DFT results

Compound & Symmetry & Method & Remark & Result \\
\hline
CaLa2RhO6 & P21/c & DFT (r2SCAN) & may be too low, without LO-TO splitting & maximum phonon frequency 643 1/cm \\
Sm2BaS4 & Pnma, orthorhombic & r2SCAN+rVV10 & - & maximum phonon frequency 331 1/cm; highest longitudinal-optic mode frequency at the Brillouin zone centre 331 1/cm; average phonon frequency 169 1/cm; ΘD from the first moment of the phonon DOS 324 K; width of the largest phonon bandgap 23 1/cm; zero-point energy (ZPE) 31.4 meV/atom \\